1. NiSi (Pnma), free-standing 3.07 nm thick (100) film, 48 atomic layers, both faces Si-terminated and cut 0.87 Å above the next Ni layer, 300 K, current along [010], by projection on atomic spheres: r2SCAN percentage of ballistic conductance due to states more than 75% localized within 5 Å of the surface 4 %
2. Co (P63/mmc), free-standing 2.97 nm thick (0001) film, 15 atomic layers, 300 K, current along [11-20], by projection on atomic spheres: PBEsol percentage of ballistic conductance due to states more than 75% localized within 5 Å of the surface 5 %
3. Ir (iridium) (No. 225), unsupported (111) film with a thickness of 3.11 nm, made, slab of 14 atomic layers, ordered O adlayer (7.8 atoms/nm²) on the top surface, 300 K, transport along [10-1], projected onto atomic spheres: r2SCAN percentage of ballistic conductance due to states more than 75% localized within 5 Å of the surface 0.0 %
4. NiAl (nickel monoaluminide) (No. 221), unsupported (110) film with a thickness of 3.04 nm, made, slab of 15 atomic layers, ordered F adlayer (8.6 atoms/nm²) on the top surface, 300 K, transport along [001], projected onto atomic spheres: r2SCAN percentage of ballistic conductance due to states more than 75% localized within 5 Å of the surface 6 %
5. IrAl (No. 221), unsupported (110) film with a thickness of 4.02 nm, made, 19 atomic layers thick, [001] transport at 300 K, states projected onto atom-centered spheres: r2SCAN percentage of ballistic conductance due to states more than 75% localized within 5 Å of the surface 25 %
6. Cu (Fm-3m), free-standing 3.1 nm thick (111) film, 15 atomic layers, 300 K, current along [10-1], by projection on atomic spheres: r2SCAN percentage of ballistic conductance due to states more than 75% localized within 5 Å of the surface 2 %
7. Ru (P63/mmc), free-standing 2.99 nm thick (0001) film, 14 atomic layers, 300 K, current along [11-20], by projection on atomic spheres: r2SCAN percentage of ballistic conductance due to states more than 75% localized within 5 Å of the surface 9 %
8. Ta (elemental tantalum) (No. 229), unsupported (100) film with a thickness of 2.98 nm, made, 18 atomic layers thick, [001] transport at 300 K, states projected onto atom-centered spheres: r2SCAN percentage of ballistic conductance due to states more than 75% localized within 5 Å of the surface 2 %
9. CoAl (cobalt monoaluminide) (No. 221), unsupported (110) film with a thickness of 4.99 nm, made, 25 atomic layers thick, [001] transport at 300 K, states projected onto atom-centered spheres: PBEsol percentage of ballistic conductance due to states more than 75% localized within 5 Å of the surface 13 %
10. RhAl (rhodium aluminide) (No. 221), unsupported (110) film with a thickness of 2.95 nm, made, 14 atomic layers thick, [001] transport at 300 K, states projected onto atom-centered spheres: r2SCAN percentage of ballistic conductance due to states more than 75% localized within 5 Å of the surface 24 %